First-principles data

r2SCAN run on rutile GeO2 (space group P42/mnm), interstitial As finished: Bader charge on As for defect charge state q = +3 = 1.99 e, Bader charge on As for defect charge state q = +1 = 1.15 e
r2SCAN run on ordered Hf0.5Zr0.5O2 (space group Cmmm), As(Zr) finished: Bader charge on As for defect charge state q = +1 = 2.80 e, Bader charge on As for defect charge state q = -1 = 1.82 e
r2SCAN run on 3C-SiC, As(i) (remark: the guest may have taken a host atom's site) finished: Bader charge on As for defect charge state q = +5 = 1.48 e, Bader charge on As for defect charge state q = +2 = -2.00 e, Bader charge on As for defect charge state q = +1 = -1.97 e
r2SCAN run on periclase (MgO), As(i) (remark: the guest may have taken a host atom's site; this charge state isn't settled) finished: Bader charge on As for defect charge state q = +5 = 2.72 e, Bader charge on As for defect charge state q = -3 = -2.32 e
r2SCAN run on wurtzite BeO (space group P63mc), As on Be's site finished: Bader charge on As for defect charge state q = +3 = 2.85 e, Bader charge on As for defect charge state q = +2 = 2.17 e, Bader charge on As for defect charge state q = +1 = 1.74 e, Bader charge on As for defect charge state q = 0 = 1.14 e, Bader charge on As for defect charge state q = -1 = 0.53 e, Bader charge on As for defect charge state q = -3 = -0.80 e
r2SCAN run on alpha-quartz SiO2 (space group P3221), As on O's site finished: Bader charge on As for defect charge state q = +4 = 1.35 e, Bader charge on As for defect charge state q = +3 = 0.80 e, Bader charge on As for defect charge state q = +2 = 0.16 e, Bader charge on As for defect charge state q = +1 = -0.49 e, Bader charge on As for defect charge state q = 0 = -1.10 e, Bader charge on As for defect charge state q = -1 = -1.67 e
r²SCAN+rVV10 run on ordered GeSe0.75S0.25 (space group P-1), As(Ge), an ordered alloy, on the 2i site with 1 S + 2 Se neighbours at a mean 2.53 Å finished: Bader charge on As for defect charge state q = +1 = 0.67 e, Bader charge on As for defect charge state q = -1 = 0.18 e
r2SCAN run on YAl3N4 (space group Cm), As(N), an ordered alloy, on the 2a site with 4 Al neighbours at a mean 2.02 Å finished: Bader charge on As for defect charge state q = +3 = -0.64 e, Bader charge on As for defect charge state q = +2 = -1.10 e, Bader charge on As for defect charge state q = +1 = -1.80 e, Bader charge on As for defect charge state q = 0 = -2.22 e
r2SCAN run on zinc-blende ZnSe (space group F-43m), interstitial As (remark: the guest may have taken a host atom's site) finished: Bader charge on As for defect charge state q = +3 = 0.63 e
r2SCAN run on zinc-blende AlP (space group F-43m), As on P's site finished: Bader charge on As for defect charge state q = 0 = -2.12 e
r2SCAN run on zinc-blende CdS, As(S) finished: Bader charge on As for defect charge state q = +3 = 0.23 e, Bader charge on As for defect charge state q = +2 = -0.09 e, Bader charge on As for defect charge state q = -1 = -0.79 e
r2SCAN run on MgAl2O4 spinel (space group Fd-3m), As on O's site finished: Bader charge on As for defect charge state q = +2 = -0.30 e, Bader charge on As for defect charge state q = +1 = -0.90 e, Bader charge on As for defect charge state q = 0 = -1.57 e, Bader charge on As for defect charge state q = -1 = -2.23 e